Simulation summary

- orthorhombic hafnium oxide in Pca2_1, No. 29, F interstitial defect (F_i), chemical potentials referenced to the elemental phases: rev-vdW-DF2 with HSE06 band edges (remark: a lower state may be missing; not checked against measurements) midgap formation energy -1.60 eV, equilibrium charge state for a mid-gap Fermi level -1 e
- Cu-decorated Σ5 (310)[001] symmetric tilt grain boundary in bcc Mo, segregant areal density 1.27 nm^-2: DFT (PBEsol) (remark: the same calculation in r2SCAN missed its lab check) lowest segregation energy E_seg,min with respect to the most stable solute site in bulk Mo (negative if bound) -0.49 eV
- surface formed by adsorbing HF on bare AlN(10-10) at an areal density of 3.2 nm⁻², removal of one surface atom as AlF3(g), lateral cell area of 0.93 nm²: HSE06//r²SCAN+rVV10 (remark: not checked against measurements; an upper bound) E_rem, lowest value among the sites found, any ligands sourced from the surface 7.05 eV
- H–Ge(100)-2×1 (two H per dimer, one on each Ge), ordered monolayer of the alkene C6H12 (Ge-H* + R-CH=CH2 → Ge-CH2CH2R*, R = butyl), 3.13 molecules per square nanometre, with 1 in the computational cell: rev-vdW-DF2 (remark: this kind of calculation missed its lab check) monolayer thickness d between the uppermost atoms of the uncoated substrate and of the molecules, neglecting H 5.3 angstrom
- hexagonal wurtzite Al0.83Sc0.17N with compensating cation and N vacancies at sublattice site fractions of 4.17% and 4.17% respectively, zero stress, single Al38Sc8N46 SQS, homogeneous polarization switching via the nonpolar h-BN-like phase: r²SCAN+rVV10 (remark: not checked against measurements) activation barrier for ferroelectric switching 82.4 meV per formula unit, energy of the polarization-reversed state with respect to the starting state, for a fixed dopant arrangement 1.6 meV per formula unit
- amorphous InGaZnO4 of low density (5.24 g/cm³), O atom (of those within 4 Å) whose 1s level changes most at an O vacancy holding one H (charge -1; with two electrons trapped on metals): HSE06 ΔSCF on r²SCAN geometries (remark: not checked against measurements; a learned potential made the glass; some sites may ionize in a larger cell; some sites include a lasting rearrangement of the glass; most sites are probably less stable than at charge +1) intersite spread in the chemical shift of the O 1s photoelectron binding energy (1σ, 24 sites) 0.43 eV
- one Y atom on free-standing monolayer 1H-TaS2 with two S vacancies, one in each face and as close as they can be: rev-vdW-DF2 (remark: the same calculation in r2SCAN+rVV10 missed its lab check) relative energy of the permeation transition state (reference: isolated atom) -3.77 eV, relative energy of the pass-through transition state (zero: Y atom in its bulk) 0.46 eV, energy at the through-sheet saddle point with respect to an adatom on the defect-free sheet 2.90 eV
- amorphous In-Ga-Zn oxide (In:Ga:Zn = 2:1:2), Zn atom (bonded to 3 O; 3.65 Å from the defect) at interstitial H (charge +1; as a hydroxyl; nearest metals In at 2.6 Å, Zn at 2.7 Å, In at 2.7 Å, In at 2.7 Å and In at 2.8 Å): HSE06 on r²SCAN geometries (remark: such values missed their lab check; a learned potential made the glass) C_Q(⁶⁷Zn) 55.7 MHz